First-principles data

- pristine Mo(110), band of the antisymmetric C-H stretch of CH3 bonded to three Mo (one mode per cell) at the reacting site after the step GaMe3 → GaMe2* + Me*, computational cell 1.1 nm² in area: rev-vdW-DF2 (remark: not checked against measurements; the product may have lower forms) IR intensity per cell from the dynamic dipole normal to the surface 0.0 km/mol
- the reaction Ta(NH3)(Cp)* → Ta(NH3)* + (Cp)* on N-terminated ε-TaN(10-11): r2SCAN+rVV10//rev-vdW-DF2 (remark: the same calculation in rev-vdW-DF2 missed its lab check; the barrier may be far too high, as the path may not begin at the reactant's lowest pose; DFT didn't follow the whole path) Ea from the adsorbed reactant 1.64 eV
- ScAl (Pm-3m), free-standing 0.48 nm thick (110) film, 2 atomic layers: r2SCAN meta-GGA density of states at the Fermi level 0.797 states/(eV atom)
- aqueous conversion of [Ce(C2HO4)(H2O)8]³⁺ (capped square antiprismatic, singlet, ligand bound by 1 carboxyl O, protonated at carboxyl O) to [Ce(C2HO4)(H2O)6]³⁺ (square antiprismatic, singlet, ligand bound by 2 carboxyl O, protonated at carboxyl O), balanced by liquid water; ligand, in any protonation state: oxalate: ωB97M-V/SMD//B3LYP-D4 with no outer waters (remark: not checked against measurements) standard ΔG at 25 °C -13.5 kJ mol⁻¹